DFT results

PBE+D3(BJ) run on Ge₂CO₂ (I4̄m2), -1% biaxial strain in the (001) plane (remark: without LO-TO splitting) finished: top optical phonon = 790 cm-1
SevenNet-0 (machine-learned potential) run on KScTi2O6 (Amm2) (remark: without LO-TO splitting) finished: top optical phonon = 744 cm-1